Simulation summary

reaction Mo(N(CH3)2)4* → Mo(N(CH3)2)3* + N(CH3)2* on Mo(110) precovered with 24.0 B per nm², 1.75 nm² of surface per periodic cell; rev-vdW-DF2 (remark: this method missed its lab check on clean surfaces' barriers; the saddle has no imaginary mode on a rigid slab; the surface itself rearranges; the search may have missed a lower arrangement of the layer); reaction barrier measured from the adsorbed reactant 0.11 eV; ETS relative to the gas-phase reactant -4.25 eV